Computed values

## parsonsite (Pb2UO2(PO4)2)
r²SCAN results
elastic modulus c24: 5.1 GPa
elastic modulus c25: -4.5 GPa
elastic modulus c26: 9.1 GPa
elastic modulus c34: -4.9 GPa
elastic modulus c35: -4.8 GPa
elastic modulus c36: -2.4 GPa

## defect chalcopyrite cadmium indium telluride
r2SCAN+rVV10 results
elastic modulus c16: 0.2 GPa

## Bi3 La4 N2 (C2/m, No. 12)
r2SCAN+rVV10 results
elastic modulus c11: 55.6 GPa
elastic modulus c12: 47.1 GPa
elastic modulus c13: 22.6 GPa
elastic modulus c22: 65.3 GPa
elastic modulus c23: 24.3 GPa
elastic modulus c33: 53.1 GPa

## InSbO4 (I41md)
r²SCAN results
elastic modulus c11: 386 GPa
elastic modulus c12: 3.1 GPa
elastic modulus c13: 136 GPa
elastic modulus c33: 393 GPa
elastic modulus c44: 83.9 GPa
elastic modulus c66: 18.1 GPa

## Sc4Se3S2 (C2/m)
r²SCAN results
elastic modulus c46: -8.9 GPa

## RhPd2Au (R-3m)
r²SCAN results
elastic modulus c11: 282 GPa
elastic modulus c12: 138 GPa
elastic modulus c13: 129 GPa
elastic modulus c33: 293 GPa
elastic modulus c44: 54.1 GPa
elastic modulus c14: 20.8 GPa

## Ga7 Ni5 Sc1 (Imm2, No. 44)
r²SCAN results
elastic modulus c11: 223 GPa
elastic modulus c12: 96.8 GPa
elastic modulus c13: 87.4 GPa
elastic modulus c22: 238 GPa
elastic modulus c23: 84.8 GPa
elastic modulus c33: 285 GPa

## Pd2 Sc1 Zr1 (P4/mmm, No. 123)
r²SCAN results
elastic modulus c11: 146 GPa
elastic modulus c12: 112 GPa
elastic modulus c13: 123 GPa
elastic modulus c33: 172 GPa
elastic modulus c44: 39.7 GPa
elastic modulus c66: 42.0 GPa

## In2 Ir1 La5 (Pbam, No. 55)
r²SCAN results
elastic modulus c44: 27.6 GPa
elastic modulus c55: 23.0 GPa
elastic modulus c66: 16.1 GPa

## C14H12BrClOS (P1, No. 1)
r2SCAN+rVV10 results
elastic modulus c44: 4.9 GPa
elastic modulus c55: 5.4 GPa
elastic modulus c66: 5.5 GPa
elastic modulus c14: -0.7 GPa
elastic modulus c15: 2.2 GPa
elastic modulus c16: 1.8 GPa

## Co1 Ir1 O4 (Cmmm, No. 65)
r2SCAN+U results
elastic modulus c44: 83.8 GPa
elastic modulus c55: 101 GPa
elastic modulus c66: 28.5 GPa

## Bi1 Lu1 O4 (C2/c, No. 15)
r²SCAN results
elastic modulus c44: 46.4 GPa
elastic modulus c55: 95.9 GPa
elastic modulus c66: 44.3 GPa
elastic modulus c15: 10.3 GPa
elastic modulus c25: -5.1 GPa
elastic modulus c35: -30.6 GPa

## Ca2 Ga1 Ge4 Ni3 (P-4m2, No. 115)
r²SCAN results
elastic modulus c11: 163 GPa
elastic modulus c12: 46.5 GPa
elastic modulus c13: 78.4 GPa
elastic modulus c33: 160 GPa
elastic modulus c44: 39.3 GPa
elastic modulus c66: 31.2 GPa

## B2 P1 Rh6 (C2/m, No. 12)
r²SCAN results
elastic modulus c46: -62.6 GPa

## Bi1 Mg2 O6 Y1 (R3, No. 146)
r²SCAN results
elastic modulus c11: 249 GPa
elastic modulus c12: 107 GPa
elastic modulus c13: 74.7 GPa
elastic modulus c33: 193 GPa
elastic modulus c44: 77.9 GPa
elastic modulus c14: 2.5 GPa

## zirconium(IV) oxide (ZrO2) (Pnma, No. 62)
r²SCAN results
elastic modulus c11: 264 GPa
elastic modulus c12: 125 GPa
elastic modulus c13: 119 GPa
elastic modulus c22: 304 GPa
elastic modulus c23: 77.0 GPa
elastic modulus c33: 305 GPa

## Br3 Cd1 P1 Zn2 (Pm, No. 6)
r2SCAN+rVV10 results
elastic modulus c44: 14.8 GPa
elastic modulus c55: 4.6 GPa
elastic modulus c66: 11.3 GPa
elastic modulus c15: -0.8 GPa
elastic modulus c25: -1.0 GPa
elastic modulus c35: -0.4 GPa

## YScCu2Ga2 (P-3m1)
r²SCAN results
elastic modulus c11: 215 GPa
elastic modulus c12: 64.1 GPa
elastic modulus c13: 42.5 GPa
elastic modulus c33: 155 GPa
elastic modulus c44: 51.7 GPa
elastic modulus c14: 6.7 GPa

## C18H20Cd2N10O12 (P-1, No. 2)
r2SCAN+rVV10 results
elastic modulus c44: 9.3 GPa
elastic modulus c55: 19.1 GPa
elastic modulus c66: 17.3 GPa
elastic modulus c14: -0.1 GPa
elastic modulus c15: -16.3 GPa
elastic modulus c16: 12.4 GPa

## AgIrS2 (P21/m)
r²SCAN results
elastic modulus c44: 10.0 GPa
elastic modulus c55: 10.2 GPa
elastic modulus c66: 51.1 GPa
elastic modulus c15: 1.2 GPa
elastic modulus c25: -1.3 GPa
elastic modulus c35: 0.2 GPa

## La3Fe2Al3 (C2/m)
r²SCAN results
elastic modulus c46: -1.0 GPa

## Mn9 Sc1 Zr2 (C2, No. 5)
r²SCAN results
elastic modulus c44: 63.1 GPa
elastic modulus c55: 51.3 GPa
elastic modulus c66: 68.6 GPa
elastic modulus c15: -3.3 GPa
elastic modulus c25: -2.0 GPa
elastic modulus c35: 1.6 GPa

## Ag2 Hf3 (I4/mmm, No. 139)
r²SCAN results
elastic modulus c11: 167 GPa
elastic modulus c12: 92.4 GPa
elastic modulus c13: 105 GPa
elastic modulus c33: 137 GPa
elastic modulus c44: 79.9 GPa
elastic modulus c66: 69.3 GPa

## Ca2 Ge4 Ir3 Pd1 (P-4m2, No. 115)
r²SCAN results
elastic modulus c11: 161 GPa
elastic modulus c12: 105 GPa
elastic modulus c13: 130 GPa
elastic modulus c33: 185 GPa
elastic modulus c44: 41.9 GPa
elastic modulus c66: 27.9 GPa